Calculated properties

With r2SCAN with spin–orbit coupling, we obtain for Li6NBr3 (space group No. 225) a SOC-induced valence-band spin splitting of 0.00 meV, a valence-band spin-splitting constant of 0.00 eV Å, a spin splitting ΔCB of 0.00 meV and a conduction-band spin-splitting coefficient α of 0.00 eV Å.